When the band of the antisymmetric deformation of CH3 bonded to Si (6 modes per cell) at the reacting site before the step O-SiMe3* + Si2Cl6 → O-Si(SiCl3)Cl2* + SiMe3Cl (earlier: SiMe3(NMe2) binds at O-H and loses NMe2 as HNMe2; SiCl3 = trichlorosilyl) on (101) surface of α-cristobalite SiO2 with 4.9 Q³ silanols/nm² (A_cell = 1.6 nm²) is calculated with r2SCAN+rVV10 (remark: not checked against measurements), the infrared band strength per cell for out-of-plane polarisation is 9.5 km/mol.